First-principles data

We ran LDA on As1 Ba2 O6 Sb1 (space group Fm-3m) and found that its electron effective mass is 0.25 m_e.
When Ag2 Au1 Mn1 S4 (space group I-42m) (biaxially strained by +0.5% in the (001) plane) is calculated with MACE-MPA-0 (machine-learned potential) (remark: doubtful: it relaxed to a cell whose proportions differ from the given one's by over 8%), the energy relative to the unstrained cell is 0.134 meV/atom and the mean in-plane stress, positive in tension is 0.191 GPa.
We ran GGA-PBEsol on Al1 Au1 Ca1 (space group P4/nmm) and found that its lowest optical phonon at the zone centre (negative if imaginary) is 66.81 cm⁻¹, its resistivity from phonons at 300 K (in the basal plane) is 9.940 μΩ cm, its resistivity from phonons at 300 K (along c) is 57.42 μΩ cm, its electron-phonon coupling constant λ is 0.365 and its electrons' mean free path at 300 K is 9.407 nm.
When Ag2 Nb1 Ta3 W2 (space group Pmm2) is calculated with PET-OMat-S (machine-learned potential), the shear modulus (Hill average) is 62.76 GPa, the Young's modulus (Hill average) is 168.7 GPa, the Poisson's ratio (Hill average) is 0.344, the longitudinal speed of sound in a polycrystal is 4.289 km/s, the transverse speed of sound in a polycrystal is 2.093 km/s and the elastic Debye temperature is 268.8 K.
When MgHfN2 (space group R-3m) is calculated with r²SCAN, the density is 8.545 g/cm³, the mean distance to the nearest neighbour is 2.220 Å, the lattice constant a is 3.181 Å, the lattice constant c is 15.35 Å and the mean distance from the Hf site to its 6 nearest neighbours is 2.201 Å.
When Ag2 Hf1 I6 (space group R-3) is calculated with TASK (remark: doubtful), the electron effective mass is 1.08 m_e.
When Mo4 Se5 Te3 (space group P3m1) is calculated with r2SCAN+rVV10+SOC, the electron effective mass is 0.66 m_e.
When Al4 Nb1 W3 (space group Pm) is calculated with GGA-PBEsol, the volume is 15.5 Å³/atom.